Computed values

1. 4H-SiC (P63mc), vanadium (V, which isn't a vacancy) on Si's site next to interstitial F, 4H polytype, charge +1, spin 1/2, on the quasi-cubic site of Si, about C1 symmetry, nucleus: C with 4 Si at 1.96 to 1.98 Å and 1 V at 2.14 Å, 2.14 Å from the atom with the most spin: HSE06 principal ¹³C hyperfine coupling constant of smallest magnitude 2.16 MHz, A(¹³C) principal value (second largest in magnitude) -6.51 MHz, largest-magnitude principal value of the ¹³C hyperfine tensor -12.2 MHz, core contribution to A_iso(¹³C) -3.04 MHz